* BiVS$_{3}$ (No. 62): r2SCAN+rVV10 E$_{form}$ -0.8 eV/atom
* Sc$_{3}$Ru$_{4}$Al$_{12}$ (10-10) surface (No. 194): RPBE ΔE_N (RPBE) -1.19 eV
* N2H8ThW6S20Br14 (P-1), (-111) surface: r2SCAN+rVV10 (remark: about 0.7 eV more on a face of like energy) electron affinity at the semilocal level 3.08 eV, semilocal IP 5.43 eV
* Ba$_{5}$Pa$_{4}$O$_{15}$ (No. 165): r²SCAN magnetization M 0.0 μB per atom
* Au$_{2}$InAl$_{2}$Sn (No. 129), hydrogen at an interstitial site: r²SCAN interstitial hydrogen binding energy -1.06 eV, relaxation volume of one H interstitial 7.5 Å³, Δμ$_{tot}$ of the cell upon incorporation of a single H atom 0.00 Bohr magnetons
* Pb$_{12}$O$_{17}$ (No. 10): r²SCAN K$_{0}$ 50 GPa
* L12 Pt$_{3}$Al (1 1 1) surface: RPBE ΔE_H (RPBE) -0.50 eV, adsorption energy of OH calculated with the RPBE functional 0.12 eV, relative adsorption energy E$_{ad}$(H) − E$_{ad}$(OH) at the RPBE level -0.63 eV
* ZrIr$_{3}$B$_{4}$ (No. 176): r²SCAN E$_{form}$ -0.6 eV/atom
* Bi$_{2}$Si$_{4}$O$_{11}$ (No. 1): HSE06 calculated electronic band gap 5.9 eV
* LiBaAgSnS$_{4}$ (No. 82): r2SCAN+rVV10 modulus of rigidity 19 GPa, Young's modulus 50 GPa
* CsPt$_{8}$Si$_{8}$ (No. 88): r²SCAN E$_{form}$ -0.6 eV/atom
* Mg$_{6}$Sb$_{2}$Te$_{3}$ (No. 119): r2SCAN+rVV10 E$_{form}$ -0.8 eV/atom
* Nb$_{6}$I$_{13}$F (1 2 0) surface (No. 41): r2SCAN+rVV10 γ$_{surf}$ 0.2 J/m^2
* Ti$_{2}$Mo$_{2}$Al (No. 166): r²SCAN E$_{form}$ -0.2 eV/atom
* Lu$_{2}$Sc$_{4}$WN$_{8}$ (No. 8): r²SCAN E$_{form}$ -1.8 eV/atom
* CoP (0 1 1) surface (No. 62): RPBE ΔE_H (RPBE) -0.08 eV
* Rb$_{16}$B$_{8}$O$_{21}$ (No. 1): HSE06 E$_{form}$ -2.0 eV/atom
* TiVTe$_{4}$ (No. 10): r2SCAN+D4 cell volume per atom 27 Å³ per atom
* WMoC (No. 14): r²SCAN crystallographic density D$_{x}$ 13.00 g/cm^3, ΔE vs. competing phases 44 meV per atom, E$_{coh}$ per atom 7.15 eV/atom, DOS at E$_{F}$ 0.50 per eV per atom
* Li12Ge2S5 (R-3m): r²SCAN magnetization M 0.0 μB per atom
* Cd$_{3}$S$_{2}$Cl$_{2}$ (No. 199): r²SCAN cell volume per atom 25 Å³ per atom
* Nb$_{3}$ReOs (No. 166): r²SCAN E$_{form}$ -0.3 eV/atom
* La$_{2}$VO$_{5}$ (No. 62): HSE06 E$_{form}$ -3.3 eV/atom
* Cd$_{7}$Zn$_{2}$S$_{8}$Cl$_{2}$ (No. 115): r2SCAN+rVV10 cell volume per atom 24 Å³ per atom
* Mg$_{3}$Ni$_{2}$ (3 1 0) surface (No. 136), treated as non-magnetic: r²SCAN E$_{vac}$ − E$_{F}$ 3.8 eV
* GdHf$_{7}$HO$_{15}$ (No. 1): r²SCAN (remark: the magnetic order is undecided) maximum local magnetic moment 6.82 Bohr magnetons, spontaneous magnetization 0.29 T, ferromagnetic stabilization energy relative to the lowest competing magnetic order 0.0 meV per magnetic atom
* BaAg$_{2}$GeS$_{4}$ (No. 23): r2SCAN+rVV10 magnetization M 0.0 μB per atom
* W$_{3}$NiGa$_{2}$C (1 1 1) surface (No. 227), treated as non-magnetic: PBEsol γ$_{surf}$ 2.4 J/m^2
* Ta$_{4}$BeSi$_{3}$As$_{4}$ (No. 111): r²SCAN cell volume per atom 16 Å³ per atom
* SiP$_{2}$O$_{7}$NH$_{3}$ (No. 143): r2SCAN+rVV10 E$_{form}$ -2.0 eV/atom
* LiTl5Ag4S10 (I-4), temperature: 300: a constant relaxation time in r2SCAN with spin-orbit coupling Seebeck coefficient S at 300 K and zero doping -183 uV/K
* CaLaSbO (No. 129): r2SCAN+rVV10 magnetization M 0.0 μB per atom